At the PBEsol+D3(BJ) level, a sheet of Bi3SbS2Te4 in Cm (2 layers) (remark: doubtful) shows an ionization energy of 4.8 eV.
According to DFT (r2SCAN), the (110) surface of galena (PbS) in Fm-3m (8.5 Å film) has an ionization energy of 4.8 eV. As measured, PbS (Fm-3m) has an ionisation energy of 5 eV (photoemission threshold).
At the DFT (PBE) level, CaZn$_{2}$As$_{2}$ (11$\bar{2}$0) in P$\bar{3}$m1 (6.3 Å film) shows an ionization energy of 4.2 eV.
At the DFT (LDA) level, a 2D slab of AlCl3 shows an ionization energy of 8.1 eV.